DFT results

Crystal & Space group & Functional & Remark & Enthalpy of mixing ΔH_mix from the P4/mmm end members LaY2Ag3 and LaY2Li3 [meV atom⁻¹] \\
\hline
tetragonal LaY2Li2Ag & I4mm & rSCAN & doubtful: it includes the strain energy of another functional's geometry & -19.62 \\